Computed values

crystal, space group, method, result
monoclinic Hf2TiPd4As4, Pm, r²SCAN, elastic stiffness constant C44 56.8 GPa; elastic stiffness constant C55 52.9 GPa; elastic stiffness constant C66 69.6 GPa; elastic stiffness constant C15 3.2 GPa; elastic stiffness constant C25 -0.8 GPa; elastic stiffness constant C35 5.4 GPa
rhombohedral RbRh(SeO4)2, R-3, r²SCAN, main component Vzz of the EFG tensor at Se -7.14 ×10²¹ V/m²; EFG asymmetry parameter η at the Se site 0.00
tetragonal Co2NbIn, P4/mmm, r²SCAN, unscreened Drude plasma frequency ħω_p 2.51 eV; lowest of the three principal unscreened plasma energies 1.55 eV; position of the lowest plasmon resonance 14.92 eV; fraction of incident sunlight absorbed by an opaque specimen 48 %; visible light transmission (VLT) through a 10 nm film 18 %; spectral width of the hyperbolic regime 0.00 eV
MgCdGa4S8, P-4, r²SCAN, me* 0.27 m_e
Sr2Bi2O2Te3, C2/m, r2SCAN shifted to the HSE06 gap + SOC, long-wavelength limit of the optical refractive index n∞ 3.80; electronic dielectric constant 14.5; optical constant n at 589 nm 4.17; double refraction at long wavelengths 1.791; birefringence Δn at 589 nm 2.311; direct absorption onset at α = 1 μm⁻¹ 0.89 eV
orthorhombic YSn3, Cmcm, r²SCAN, computed Eg 0.0 eV
monoclinic Ca4Ga2Sn5, P2/m, r²SCAN, interband contribution to ε2 at 3 eV 10; interband contribution to ε2 at 5 eV 5.2
titanite-type CaAlTaO5, -, r2SCAN + SOC, energy separation of the spin-split valence bands 0.00 meV; spin-splitting parameter α of the valence band 0.00 eV Å; conduction-band spin splitting 0.00 meV; conduction-band spin-splitting coefficient α 0.00 eV Å
Mg3Rh2AuIn3, P-62m, r²SCAN, electronic DOS at the Fermi energy 0.44 per eV per atom
monoclinic C2HAg2ClN2S2, P2_1/c, r2SCAN+rVV10, electron DOS effective mass 8.5 m_e; NC (300 K) 6.2e+20 per cm³; energy distance from the lowest conduction band to the next 0.00 eV; mh* 3.1 m_e; hole DOS effective mass 3.3 m_e; hole effective density of states (Nv) at 300 K 1.5e+20 per cm³
monoclinic Rb3CePu2S6, C2/m, r2SCAN+rVV10, fully spin-polarised energy range at the top of the valence band 2.17 eV; width of the fully spin-polarized energy window above the CBM 0.81 eV
monoclinic C9H8O, P2_1/c, r2SCAN+rVV10, distance to the convex hull 209 meV atom⁻¹; E_coh per atom 5.13 eV atom⁻¹; ρ 1.32 g cm⁻³
monoclinic Sr2GaGe, P2_1/m, r²SCAN, elastic stiffness constant C11 67.9 GPa; elastic stiffness constant C12 18.2 GPa; elastic stiffness constant C13 21.1 GPa; elastic stiffness constant C22 87.2 GPa; elastic stiffness constant C23 19.3 GPa; elastic stiffness constant C33 73.6 GPa
tetragonal TiTaAl6, P4/mmm, r²SCAN, mean Bader charge on titanium atoms 0.89 e; mean Bader charge on tantalum atoms -1.07 e; mean Bader charge on aluminum atoms 0.03 e
orthorhombic La3Cu, Cmcm, r²SCAN, shear elastic modulus 10.9 GPa; Young's modulus E 29.3 GPa; Poisson's ratio 0.34; ρ 6.52 g cm⁻³; bulk modulus (K) 31.2 GPa; universal anisotropy factor AU 1.5
orthorhombic BaCaZnP2, Cmc2_1, r2SCAN+rVV10, V/N 26 A^3/atom